At the r2SCAN level, V at the Σ5 (310)[001] symmetric tilt grain boundary in bcc Mo (substituting on the most open Mo site, one solute atom per 0.78 nm²) (remark: this method missed its lab check) shows an impurity segregation energy with respect to the substitutional position in bulk Mo (negative = attractive) of 0.25 eV.
At the PBEsol level, Zn at the coincidence interface of Mo(110) with Ru(0001) (one solute atom per 1.05 nm², matched at 15:16 surface cells, rotated by 24.7°, Ru strained by 3% and 0.9%) (remark: not checked against measurements; an idealized interface, with no sites tried inside the Ru) shows a solute binding energy at the most stable site relative to a substitutional site in bulk Mo, negative if bound of -0.46 eV.
At the r2SCAN level, Sc segregated to the coincidence interface between Mo(110) and TiN(001) (one solute atom per 0.84 nm², matched at 12:10 surface cells, rotated by 26.2°, TiN strained by -1.9% and -4.1%) (remark: not checked against measurements; an idealized interface, with no sites tried inside the TiN) shows a solute binding energy at the most stable site relative to a substitutional site in bulk Mo, negative if bound of -0.80 eV.
According to PBEsol, Hf at the coincidence interface of Mo(110) with β-Si3N4(0001) (one solute atom per 1.05 nm², matched at 15:2 surface cells, rotated by 19.5°, Si3N4 strained by 3.6% and 1.5%) (remark: not checked against measurements; an idealized interface, with no sites tried inside the Si3N4) has a solute binding energy at the most stable site relative to a substitutional site in bulk Mo, negative if bound of -1.26 eV.
At the r2SCAN level, the Ni atom at the Mo/Ta coincidence interface with Mo(110) ∥ bcc Ta(110) (substituting on the most compressed Mo site, one solute atom per 0.63 nm², matched at 9:8 surface cells, rotated by 19.5°, Ta strained by 1.1% and 1.1%) (remark: not checked against measurements; an idealized interface, with no sites tried inside the Ta; an atom of the conductor has entered the other material) shows an impurity segregation energy with respect to the substitutional position in bulk Mo (negative = attractive) of 0.21 eV.